Relaxed structures from a DFT study of SiH2I2 adsorbed on bare MgO(100)

They can include metastable forms and reference structures, such as a clean host or a free molecule. Learned potentials proposed many of the starting structures, and made any amorphous part.

A slab (H2I2Mg48O48Si), relaxed in r2SCAN+rVV10 with the first 32 atoms held:
101
Lattice="11.8655 0 0 0 11.8655 0 0 0 25" pbc="T T F"
O 1.464 1.476 5
O 4.431 1.476 5
O 7.397 1.476 5
O 10.364 1.476 5
Mg 2.948 2.96 5.04
Mg 5.915 2.96 5.04
Mg 8.881 2.96 5.04
Mg 11.847 2.96 5.04
O 1.464 4.442 5
O 4.431 4.442 5
O 7.397 4.442 5
O 10.364 4.442 5
Mg 2.948 5.926 5.04
Mg 5.915 5.926 5.04
Mg 8.881 5.926 5.04
Mg 11.847 5.926 5.04
O 1.464 7.408 5
O 4.431 7.408 5
O 7.397 7.408 5
O 10.364 7.408 5
Mg 2.948 8.892 5.04
Mg 5.915 8.892 5.04
Mg 8.881 8.892 5.04
Mg 11.847 8.892 5.04
O 1.464 10.375 5
O 4.431 10.375 5
O 7.397 10.375 5
O 10.364 10.375 5
Mg 2.948 11.859 5.04
Mg 5.915 11.859 5.04
Mg 8.881 11.859 5.04
Mg 11.847 11.859 5.04
Mg 1.465 1.476 7.052
Mg 4.432 1.474 7.136
Mg 7.397 1.476 7.117
Mg 10.363 1.478 7.136
O 5.91 2.961 7.117
O 8.88 2.959 7.115
Mg 1.462 4.443 7.136
Mg 4.437 4.448 7.12
Mg 7.396 4.444 7.12
Mg 10.352 4.454 7.113
O 2.95 5.921 7.117
O 5.914 5.925 7.115
O 8.874 5.932 7.108
O 11.847 5.926 7.115
Mg 1.465 7.409 7.117
Mg 4.433 7.408 7.12
Mg 7.397 7.409 7.114
Mg 10.362 7.41 7.12
O 2.948 8.891 7.115
O 5.921 8.885 7.107
O 8.881 8.893 7.115
O 11.845 8.896 7.117
Mg 1.467 10.375 7.136
Mg 4.443 10.363 7.112
Mg 7.399 10.373 7.12
Mg 10.358 10.37 7.12
O 5.915 11.859 7.115
O 8.885 11.857 7.117
O 0.003 0.015 7.153
O 2.927 0.014 7.155
O 0.002 2.939 7.155
O 2.926 2.938 7.153
O 4.423 1.478 9.216
O 7.397 1.476 9.231
O 10.371 1.473 9.216
Mg 5.926 2.957 9.205
Mg 8.865 2.965 9.212
O 1.467 4.435 9.216
O 7.392 4.443 9.232
O 4.446 4.457 9.234
O 10.327 4.479 9.186
Mg 2.946 5.938 9.205
Mg 5.918 5.929 9.204
Mg 8.872 5.934 9.197
Mg 11.842 5.941 9.211
O 1.465 7.409 9.231
O 4.431 7.404 9.231
O 7.397 7.409 9.231
O 10.364 7.415 9.232
Mg 2.954 8.877 9.212
Mg 5.922 8.884 9.196
Mg 8.877 8.889 9.204
Mg 11.849 8.88 9.205
O 4.468 10.338 9.184
O 1.462 10.383 9.216
O 7.403 10.375 9.231
O 10.348 10.36 9.234
Mg 5.929 11.852 9.212
Mg 8.868 11.86 9.205
Mg 3.021 3.032 9.252
Mg 11.742 3.064 9.262
Mg 3.053 11.754 9.262
Mg 11.774 11.785 9.252
O 1.465 1.476 9.594
Si 1.464 1.476 11.285
H 0.413 0.424 11.501
H 2.517 2.526 11.501
I 11.613 3.194 12.312
I 3.183 11.621 12.31
